Simulation summary

DFT (PBEsol) run on In2Ge2O7 (C2/m), lattice parameters set to Y2Ge2O7 values (remark: without LO-TO splitting) finished: ω_max(Γ) = 920 cm⁻¹